Simulation summary

Q: What does HSE06 give for Sr4Au6AlGa [Fmm2] (remark: doubtful: the cell and its end members may not have kept one structure)?
A: The excess enthalpy over a mechanical mixture of Pmm2 Sr2Au3Ga and Pmm2 Sr2Au3Al is -0.479 meV/atom.